DFT results

Calculations on an O vacancy with 2 N in place of 2 O beside it near the interface of amorphous SiO2 on β-Ga2O3(-201) (1.0 Å into the β-Ga2O3 from interface 1) with HSE06 hybrid DFT (remark: one site in one model; a metastable level; involves a charge at which two N have bonded as N2 or its anion; the defect moves or rebonds away from this site; includes a wider rearrangement of the stack; this method missed its lab check) yield a defect transition energy (+4/+3) measured upward from the top of the β-Ga2O3 valence band of 2.33 eV and a defect transition energy (+3/+2) measured upward from the top of the β-Ga2O3 valence band of 2.32 eV. With TASK, we obtain for Ti on Ga's site with added H near the interface of amorphous Al2O3 on β-Ga2O3(-201) (2.3 Å into the β-Ga2O3 from interface 1) (remark: one site in one model; a metastable level in HSE06; its depth differs with its charge; not checked against measurements) a defect transition energy (+1/0) measured upward from the top of the β-Ga2O3 valence band of 3.83 eV and a defect transition energy (0/-1) measured upward from the top of the β-Ga2O3 valence band of 3.80 eV.